{"compound": "amorphous SiO2 with 4.1 F per nm²", "system": "C atom (bonded to 3 H and C) of intact adsorbed BuNH2, coverage 0.69 per nm²", "method": "HSE06 ΔSCF on r2SCAN+rVV10 geometries", "remark": "not checked against measurements; one small patch, and a learned potential made the glass; the surface is metastable, as it has a lower form", "core-level C 1s binding-energy shift (relative to C bonded to 3 H and C in gaseous BuNH2) [eV]": 0.23}
{"compound": "adsorbate-free W(110)", "system": "C atom (bonded to 2 H, C and Zn, and to W of the surface) of intact adsorbed ZnEt2, coverage = 0.88/nm2", "method": "r2SCAN ΔSCF on r2SCAN+rVV10 geometries", "remark": "not checked against measurements; at best metastable, as a reacted form is lower", "core-level C 1s binding-energy shift (relative to C bonded to 2 H, C and Zn in gaseous ZnEt2, after adding the adsorbate-free surface's work function) [eV]": -0.81, "initial-state part of the C 1s shift (relative to C bonded to 2 H, C and Zn in gaseous ZnEt2, after adding the adsorbate-free surface's work function) [eV]": 1.82, "final-state (screening) part of the C 1s shift (relative to C bonded to 2 H, C and Zn in gaseous ZnEt2, after adding the adsorbate-free surface's work function) [eV]": -2.63}
{"compound": "clean m-HfO2(001)", "system": "C atom (in C5H7O2; bonded to O and 2 C; one of 2 alike) of reacted acetylacetone (enol) (split into C5H7O2 (on Hf) and H (on O)), coverage = 0.95/nm2", "method": "HSE06 ΔSCF on r2SCAN+rVV10 geometries", "remark": "not checked against measurements; the surface is metastable, as it has a lower form; other products may be lower; less sure, as electrons probably drifted into a level that the hole pulls down", "ΔEB(C 1s) relative to C bonded to O and 2 C in the free Hacac molecule, C–O 1.25 Å, C–C 1.43–1.50 Å [eV]": 0.35}
{"compound": "H_fcc/Ru(0001) at θ_H = 1", "system": "C atom (in C8H21HfO4; bonded to 2 H, O and C; C-O 1.41 Å, C-C 1.52 Å; one of 3 alike) of reacted Hf(OEt)4 (turned into C8H21HfO4 (with H from the slab, on Ru)), coverage = 0.63/nm2", "method": "RPBE ΔSCF on r2SCAN+rVV10 geometries", "remark": "not checked against measurements; other products may be lower", "core-level C 1s binding-energy shift (relative to C bonded to 2 H, O and C in gaseous Hf(OEt)4, after adding the adsorbate-free surface's work function) [eV]": -0.89}
{"compound": "β-Si3N4(0001) with 6.0 NH2 and 6.0 NH per nm²", "system": "C atom (in a molecule with no bond to the surface; bonded to 3 H and N; one of 8 alike) of intact adsorbed Ti(NMe2)4, coverage 0.67 per nm²", "method": "PBEsol ΔSCF on r2SCAN+rVV10 geometries", "remark": "not checked against measurements", "C 1s binding energy shift with respect to C bonded to 3 H and N in gaseous tetrakis(dimethylamido)titanium, average of 8 such atoms [eV]": -0.96}
{"compound": "4H-silicon carbide", "system": "F_C-Mg_Si pair, 4H polytype, charge -1, on the C site with 4 Si at 1.89 Å and the Si site with 4 C at 1.89 to 1.90 Å, atom: C with 3 Si at 1.81 to 1.82 Å and 1 Mg at 2.06 Å, 2.1 Å from the defect", "method": "r2SCAN ΔSCF", "remark": "such values missed their lab check", "C 1s XPS chemical shift vs. the equivalent site in the defect-free crystal [eV]": -1.62, "C 1s core-level binding energy shift relative to the average over C sites in the perfect crystal [eV]": -1.60, "C 1s initial-state CLS vs. the equivalent site in defect-free bulk [eV]": -1.63, "core-hole screening component of the carbon 1s XPS chemical shift vs. the same crystallographic site in the defect-free crystal [eV]": 0.01}
{"compound": "Mo(110)-(2×1) with 0.5 ML of O in threefold hollow sites", "system": "C atom (bonded to 3 H and C; C-C 1.51 Å) of intact adsorbed Hf(NEtMe)4, coverage = 0.55/nm2", "method": "r2SCAN ΔSCF on r2SCAN+rVV10 geometries", "remark": "not checked against measurements; at best metastable, as a reacted form is lower", "core-level C 1s binding-energy shift (relative to C bonded to 3 H and C in gaseous Hf(NEtMe)4, after adding the adsorbate-free surface's work function) [eV]": -0.82, "initial-state part of the C 1s shift (relative to C bonded to 3 H and C in gaseous Hf(NEtMe)4, after adding the adsorbate-free surface's work function) [eV]": 1.57, "final-state (screening) part of the C 1s shift (relative to C bonded to 3 H and C in gaseous Hf(NEtMe)4, after adding the adsorbate-free surface's work function) [eV]": -2.39}
{"compound": "amorphous InGaZnO4 with 6.9 OH per nm²", "system": "C atom (bonded to H and 2 C; C-C 1.41 to 1.42 Å) of intact adsorbed Pt(MeCp)Me3, coverage 0.86 per nm²", "method": "HSE06 ΔSCF on r2SCAN+rVV10 geometries", "remark": "not checked against measurements; one small patch, and a learned potential made the glass; the surface is metastable, as it has a lower form; partly dissociated, with a bond stretched by over 18%; a bond of the surface opens", "core-level C 1s binding-energy shift (relative to C bonded to H, 2 C and Pt in gaseous Pt(MeCp)Me3, 1.41, 1.43 and 2.33 Å from its heavy neighbours) [eV]": -1.27}
{"compound": "hydroxylated (-111) face of monoclinic-phase ZrO2 bearing 4.5 bridging OH groups per square nanometer", "system": "C atom (bonded to H, 2 C and Ru; one of 5 alike) of intact adsorbed RuCpEt(CO)2, coverage = 0.75/nm2", "method": "HSE06 ΔSCF on r2SCAN+rVV10 geometries", "remark": "not checked against measurements", "core-level C 1s binding-energy shift (relative to C bonded to H, 2 C and Ru in gaseous RuCpEt(CO)2) [eV]": -0.41}
{"compound": "hydroxylated α-Al2O3(1-102), with 4.1 terminal OH and 4.1 bridging OH per nm²", "system": "C atom (in C3H9Si; bonded to 3 H and Si; one of 3 alike) of reacted SiMe3Cl (split into C3H9Si (on O) and Cl (on Al)), coverage 0.82 per nm²", "method": "PBEsol ΔSCF on r2SCAN+rVV10 geometries", "remark": "not checked against measurements; other products may be lower", "C 1s core-level shift with respect to C bound to 3 H and Si in gaseous trimethylchlorosilane [eV]": -0.73}
{"compound": "clean wurtzite ZnO(10-10)", "system": "C atom (in C6H14N; bonded to 3 H and C; one of 4 alike) of the adsorbed product of the step SiH3* → SiH2* + H* (earlier: SiH3(NiPr2) dissociates at its bond to NiPr2), coverage = 0.75/nm2", "method": "HSE06 ΔSCF on r2SCAN+rVV10 geometries", "remark": "not checked against measurements; the product may have lower forms", "BE(C 1s) − BE(C 1s, C bonded to 3 H and C in SiH3(NiPr2) gas) [eV]": -1.04}
{"compound": "SiO2 on the basal planes of 4H-SiC", "system": "C atom (bonded to 1 C at 1.52 Å and 3 Si at 1.97 to 1.98 Å; 1.6 Å from the defect's centre; 3.2 Å into the 4H-SiC from the interface at the C face (000-1) of 4H-SiC) at a Si vacancy (charge +2; 3.8 Å into the 4H-SiC from the interface at the C face (000-1) of 4H-SiC) in a stack", "method": "r2SCAN ΔSCF on HSE06 geometries", "remark": "atoms' shifts narrowly missed their lab check; one small model of the interface; atoms move off their sites", "ΔBE(C 1s) vs. the interior average of defect-free 4H-SiC [eV]": 1.94}
{"compound": "hydroxylated (001) surface of anatase TiO2 with 4.7 terminal OH groups per nm²", "system": "C atom (in C7H20NSi, which has no bond to the surface; bonded to 3 H and Si; C-Si 1.85 Å; one of 2 alike) of reacted SiMe3(NEt2) (turned into C7H20NSi (with H from the slab, with no bond to the surface)), coverage = 0.78/nm2", "method": "r2SCAN ΔSCF on r2SCAN+rVV10 geometries", "remark": "not checked against measurements; the real surface's full reconstruction is left out; other products may be lower", "core-level C 1s binding-energy shift (relative to C bonded to 3 H and Si in gaseous SiMe3(NEt2)) [eV]": 0.63, "initial-state part of the C 1s shift (relative to C bonded to 3 H and Si in gaseous SiMe3(NEt2)) [eV]": 1.65, "final-state (screening) part of the C 1s shift (relative to C bonded to 3 H and Si in gaseous SiMe3(NEt2)) [eV]": -1.02}
{"compound": "Cl-covered Si(100)-p(2×1) with all dimers doubly occupied (one Cl per dimer Si)", "system": "C atom (in C11H13Hf; bonded to H, 2 C and Hf; one of 10 alike) of reacted HfCp2Me2 (split into C11H13ClHf (with Cl from the slab, with no bond to the surface) and CH3 (on Si)), coverage = 0.85/nm2", "method": "HSE06 ΔSCF on r2SCAN+rVV10 geometries", "remark": "not checked against measurements; other products may be lower", "core-level C 1s binding-energy shift (relative to C bonded to H, 2 C and Hf in gaseous HfCp2Me2) [eV]": -0.39}